Computed values

We ran DFT-r2SCAN on V2Zn (Fmmm) and found that its avg. Im ε_inter for λ from 800 to 2500 nm is 40.
When Sr7Sb3O2 (I4/mmm) is calculated with r²SCAN+rVV10, the avg. Im ε_inter for λ from 800 to 2500 nm is 6.2.
When hexagonal SnAuTb (P63mc, #186) is calculated with DFT-r2SCAN, the avg. Im ε_inter for λ from 800 to 2500 nm is 12.
We ran DFT-r2SCAN on rhombohedral Pd2Ni7La3 (R-3m, #166) and found that its avg. Im ε_inter for λ from 800 to 2500 nm is 43.
We ran DFT-r2SCAN on monoclinic Ir4Ru2Ni3 (C2/m, #12) and found that its avg. Im ε_inter for λ from 800 to 2500 nm is 92.
When La2Rh3ZnAs4 (P-4m2) is calculated with DFT-r2SCAN, the avg. Im ε_inter for λ from 800 to 2500 nm is 24.
When orthorhombic Ir2Y7Te2 (Imm2, #44) is calculated with DFT-r2SCAN, the avg. Im ε_inter for λ from 800 to 2500 nm is 29.
When orthorhombic Pd5RhSc2 (Pbam, #55) is calculated with DFT-r2SCAN, the avg. Im ε_inter for λ from 800 to 2500 nm is 24.
When tetragonal Ga2InZr2 (P4/mbm, #127) is calculated with DFT-r2SCAN, the avg. Im ε_inter for λ from 800 to 2500 nm is 28.
When orthorhombic Al2Nb3Ti3 (Pmmm, #47) is calculated with DFT-r2SCAN, the avg. Im ε_inter for λ from 800 to 2500 nm is 46.
When monoclinic Ba4AsSBr2 (P2/m, #10) is calculated with r²SCAN+rVV10, the avg. Im ε_inter for λ from 800 to 2500 nm is 0.19.
When tetragonal Bi2Sc2Sr2As (I4/mmm, #139) is calculated with r²SCAN+rVV10, the avg. Im ε_inter for λ from 800 to 2500 nm is 8.1.
We ran DFT-r2SCAN on monoclinic Pd7Sc3 (C2/m, #12) and found that its avg. Im ε_inter for λ from 800 to 2500 nm is 25.
We ran DFT-r2SCAN on tetragonal CuVSb (P4/nmm, #129) and found that its avg. Im ε_inter for λ from 800 to 2500 nm is 22.
We ran DFT-r2SCAN on cubic Pd3S4 (Fd-3m, #227) and found that its avg. Im ε_inter for λ from 800 to 2500 nm is 33.
When tetragonal Rh5HfAs (P4/mmm, #123) is calculated with DFT-r2SCAN, the avg. Im ε_inter for λ from 800 to 2500 nm is 38.